At the DFT-PBEsol level, Hg3Cd2S2Se3 (space group Cm) (biaxially strained by -2.4% in the (100) plane) shows an E_strained − E_unstrained of 7.251 meV atom⁻¹ and an average in-plane normal stress (+ tensile, − compressive) of -1.705 GPa. At the DFT-r2SCAN level, Nb3ZnIn2 (space group P4/mmm) shows a volume per atom of 18.2 Å^3/atom. At the DFT (LDA) level, AuAgRhY3Mg3 (space group P-6) shows a computed VBM–CBM gap of 0.00 eV. According to DFT-r2SCAN, Cd2Ge3O8 (space group C2/m) has a Cd-site bond length averaged over the 5 nearest neighbours of 2.303 angstrom. At the PET-OMat-S+D3(BJ) (machine-learned potential) level, BaPdCl6 (space group R-3m) shows a c44 of 17.16 GPa, a Voigt-Reuss-Hill Poisson ratio ν_VRH of 0.319, a polycrystalline longitudinal elastic wave velocity vl of 3.323 km/s, a transverse acoustic velocity vT in polycrystalline form of 1.715 km/s and an elastic-constant Debye temperature TD of 194.9 K. At the DFT-r2SCAN level, WHf3Si2C6 (space group P3m1) shows a volume per atom of 13.5 Å^3/atom. At the Stillinger-Weber (force field) level, CdSe (space group R3m) shows a B0 of 54 GPa. As measured, CdSe (P63mc) has a bulk modulus of 54 GPa (polycrystal, 298 K). According to DFT-r2SCAN, AgZn2AlTe4 (space group I-42m) has a volume per atom of 29.6 Å^3/atom.